Calculated properties

With HSE06, we obtain for a trigonal Hf2Zr3N4(10-10) slab (space group P-3m1, no. 164) (11.1 Å thick film) (remark: doubtful: it includes the strain energy of another functional's geometry) a surface energy of 2.53 J/m2.

With SevenNet-l3i5 (machine-learned potential), we obtain for a hexagonal Ti3Co2Cu3(10-10) slab (space group P-62m, no. 189) (5.6 Å thick film) a surface energy of 2.26 J/m2.

With PBEsol, we obtain for the (110) surface of Sc2HfCu (space group P4/mmm) (8.9 Å film) a surface energy of 1.43 J/m2.

With HSE06, we obtain for a tetragonal Ta3Mo2Fe(110) slab (space group P4/mmm, no. 123) (8.9 Å thick film) (remark: doubtful: it includes the strain energy of another functional's geometry) a surface energy of 2.84 J/m2.